{"formula": "fluorite AmO2", "case": "neutral Am vacancy, Am-rich limit, 24-atom supercell", "xc": "DFT-PBEsol", "formation energy [eV]": 9.8}